Computed values

HSE06 (partly with r²SCAN force constants) + T-matrix and Boltzmann transport predicts that H replacing O in ZnInGaO4 [#160] (ordered model, (1 Ga + 3 Zn)-coordinated O site, charge +1, no free-carrier scattering, 1e20 defects/cm³, averaged over directions) (remark: the same calculation in r2SCAN missed its lab check on dopants that give free carriers; the defect's scattering is probably a little low; the real, disordered material conducts heat much less well) has a lattice thermal conductivity at 300 K (free paths limited by boundaries to 20 nm) of 5.05 W/(m K), a lattice thermal conductivity at 300 K (free paths limited by boundaries to 100 nm) of 8.43 W/(m K) and a lattice thermal conductivity at 300 K (free paths limited by boundaries to 1000 nm) of 14.3 W/(m K).